Computed values

When Cu2 Mg1 O8 P2 in P1 is calculated with r²SCAN, the largest spin moment on one atom is 0.722 μB.

When Ca2 O3 V1 in C2/m is calculated with optB88-vdW, the largest spin moment on one atom is 2.356 μB.

We ran HSE12 on K1 Se2 V1(11-20) surface in P63/mmc (3.5 Å thick) and found that its largest spin moment on one atom is 2.021 μB.

We ran HSE06 on O-site Cl (site 3 of 5) in Mo1 O4 Zn1 in C2/m (substituted fraction x = 1/16) (remark: doubtful: two programs disagree under PBEsol) and found that its largest spin moment on one atom is 0.499 μB.